compound	case	theory	remark	φBp at the interface where P points from the film into the electrode [eV]
shorted FeCAP made of (001)-oriented Pca21 Hf0.5Zr0.5O2 and Rh(111) electrodes	8 cation planes thick, ordered alloy, fcc Rh strained to fit the film, abrupt single-domain model, polarization counted from cubic fluorite	r2SCAN+rVV10	the same calculation in HSE06 missed its lab check; the electrode is strained by up to 5.4%	1.83